DFT results

Within CCSD(T)//ωB97X-D3(BJ), dissociative ionization of gaseous V(NH2)3 by electron impact to give V(NH2)2 + NH2⁺ + 2 e⁻ (remark: not checked against measurements) is found to have a 0 K thermochemical limit for the reaction of 14.70 eV.